Computed values

Calculations on Re at the Σ3 (110) twist grain boundary in bcc Mo (one solute atom per 0.84 nm²) with DFT-PBEsol (remark: the same calculation in r2SCAN missed its lab check) yield a segregation energy from a substitutional site in bulk Mo (negative if bound) (most stable site) of -0.15 eV.
With DFT-r2SCAN, we obtain for Zn0.67Mg0.33O with 8.33% cation-site Be doping in the layered-hexagonal (h-BN-type) phase, layers held planar (fully relaxed, single Zn28Mg16Be4O48 SQS) (remark: not checked against measurements) a lattice constant a of 3.375 Å and a lattice constant c of 4.412 Å.
Calculations on polar orthorhombic (Pca21) Hf0.5Zr0.5O2 with Fe on 18.8% of the cation sites and compensating vacancies on 4.69% of the O sites (zero stress, single Hf13Zr13Fe6O61 SQS, homogeneous polarization switching via Pbcm, O ions crossing the cation planes) with HSE06 on r2SCAN+rVV10 geometries (remark: not checked against measurements; an electronic state is unsure) yield a switching barrier of 168.2 meV per formula unit.
With rev-vdW-DF2, we obtain for the reaction Co(CO)3(NO)(g) + 2 SiH3CH3(g) → CoSi2(s) + HCN(g) + 4 CO(g) + 11/2 H2(g) (remark: this method missed its lab check, putting depositions too far uphill) an electronic reaction energy of 3.33 eV, a reaction free energy with each gas at 1 bar (200 °C) of -1.87 eV, a reaction free energy with each gas at 1 bar (300 °C) of -2.78 eV and a reaction free energy with each gas at 1 bar (400 °C) of -3.70 eV.